Mn at the Σ13 (320)[001] symmetric tilt grain boundary in fcc Cu, 1.45 solute atoms per nm²
functional: PBEsol
remark: the same calculation in r2SCAN missed its lab check
ΔE_seg of the lowest-energy segregation site vs. the most stable bulk Cu site (negative = favourable): -0.28 eV